formula	case	method	remark	A_iso(¹¹⁵In) [MHz]	axial hyperfine parameter b for indium-115 (with A∥ = a + 2b) [MHz]
bixbyite In2O3	Mg_{In}–Hf_{In} center, charge +1, spin 1/2, on the In site with 6 O at a mean 2.18 Å and the In site with 6 O at a mean 2.19 Å, about C1 symmetry, nucleus: In with 6 O at 2.12 to 2.32 Å, 4.82 Å from the atom with the most spin	r²SCAN on HSE06 geometries	the isotropic part lacks core polarization	-80.6	2.01